First-principles data

transition-state theory on ωB97M-V//r2SCAN+rVV10 run on methylated amorphous SiO2 (a model of SiOCH), with 2.8 Si-CH3 and 1.4 OH per nm², RuO4 adsorbed on a full inhibitor layer of acetic acid (bound by AcOH + OH* → C2H3O2* + H2O; 0.7 per nm²), 1.45 nm² cell (remark: not checked against measurements; one patch of a glass that a learned potential made; the slab may have a lower form; with estimated vibrations) finished: Arrhenius activation energy for molecular desorption (250 °C) = 0.48 eV, log10 of the molecular desorption rate constant in s⁻¹ at 150 °C = 9.6, log10 of the molecular desorption rate constant in s⁻¹ at 250 °C = 10.8, log10 of the molecular desorption rate constant in s⁻¹ at 350 °C = 11.5